Computed values

- Rb4PdP2S8 [P-1]: r2SCAN+rVV10 formation energy -1.0 eV/atom
- W-Mo-Cr compound W3Mo4Cr [P4/mmm]: r²SCAN formation energy 0.1 eV/atom
- Sc-Ru-Al compound ScRu5Al4 [P4/mmm]: r²SCAN formation energy -0.7 eV/atom
- Ti3Pd4Zn4 [Immm]: r²SCAN formation energy -0.5 eV/atom
- SrGeWO6 [P312]: r²SCAN formation energy -2.4 eV/atom
- Na2BaH4 [Cmcm]: r2SCAN+rVV10 formation energy -0.4 eV/atom
- Y-Mg-Ir compound YMg3Ir [P2_1/m]: r²SCAN formation energy -0.4 eV/atom
- radium strontium lead oxide RaSrPb2O6 [Pmc2_1]: r²SCAN formation energy -1.9 eV/atom
- Ba3Au2 [P-3m1]: r²SCAN formation energy -0.6 eV/atom
- potassium copper arsenide K5CuAs2 [P6_3/mmc]: r2SCAN+rVV10 formation energy -0.5 eV/atom
- Li2VOF4 [Cc]: r2SCAN+U formation energy -3.0 eV/atom
- Ba2FeInO5 [Cmc21]: r2SCAN+U formation energy -2.3 eV/atom
- scandium titanium arsenide ScTiAs [P4/nmm]: r²SCAN formation energy -1.1 eV/atom
- K2MnF5 [C2/c]: r2SCAN+U formation energy -3.0 eV/atom
- Pd-Cu-Zn compound PdCuZn3 [Pnma]: r²SCAN formation energy -0.3 eV/atom
- La-Ir-Al compound LaIr2Al3 [C2/m]: r²SCAN formation energy -0.9 eV/atom
- Zn-In compound Zn3In [Cmcm]: r²SCAN formation energy 0.1 eV/atom
- cadmium iron chloride CdFeCl4 [I-4]: r2SCAN+U+rVV10 formation energy -1.2 eV/atom
- KMgP3O9 [R3]: r²SCAN formation energy -2.6 eV/atom
- Cs3Pb2I3Br4 [Immm]: r2SCAN+rVV10 formation energy -1.4 eV/atom
- V-W-Cr compound V5WCr4 [P4/mmm]: r²SCAN formation energy 0.0 eV/atom
- titanium molybdenum nitride Ti4MoN4 [I4/m]: r²SCAN formation energy -1.6 eV/atom
- Dy-Hg compound DyHg [Pm-3m]: r²SCAN formation energy -0.6 eV/atom
- thallium mercury protactinium iodide Tl2HgPaI6 [R3]: r2SCAN+rVV10 formation energy -0.8 eV/atom